Simulation summary

We ran r²SCAN+rVV10 on Lu dopant on the Ga sublattice at the (21$\bar{3}$0)-plane 180° domain wall in wurtzite GaN (IDB* inversion domain boundary, kinks every 2½ unit cells, wall step by motion of these kinks, defect charge 0, 1 defect per 87 Å² of wall) and found that its smallest Lu bond length, most stable domain-wall configuration is 2.12 Å, its q$_{Bader}$(Lu) at the most stable domain-wall site is 1.96 e, its shortest bond distance around Lu in the more stable domain is 2.13 Å and its Bader charge of Lu in its preferred domain is 1.95 e.